Simulation summary

monoclinic SrFe2(PO4)2 in P21/c | r²SCAN+U | electron density of states mass: 18 m_e | effective density of conduction states at 300 K: 1.9e+21 per cm³ | distance to the next conduction band of its spin: 0.03 eV | hole density of states mass: 23 m_e | effective density of valence states at 300 K: 2.8e+21 per cm³ | distance to the next valence band of its spin: 0.02 eV
Na4RaSb2 in R-3m | r²SCAN+rVV10 | electron density of states mass: 0.13 m_e | effective density of conduction states at 300 K: 1.2e+18 per cm³ | distance to the next conduction band: 1.27 eV | hole mass: 0.94 m_e | hole density of states mass: 2.7 m_e | effective density of valence states at 300 K: 1.1e+20 per cm³
monoclinic MnV3O9 in C2/c | r²SCAN+U | electron density of states mass: 10 m_e | effective density of conduction states at 300 K: 8.1e+20 per cm³ | distance to the next conduction band of its spin: 0.00 eV | hole mass: 3.4 m_e | hole density of states mass: 4.4 m_e | effective density of valence states at 300 K: 2.3e+20 per cm³
tetragonal NaLi2AsS4 in I-42m | r2SCAN | electron density of states mass: 0.65 m_e | effective density of conduction states at 300 K: 1.3e+19 per cm³ | distance to the next conduction band: 2.08 eV | hole mass: 2.8 m_e | hole density of states mass: 3.9 m_e | effective density of valence states at 300 K: 1.9e+20 per cm³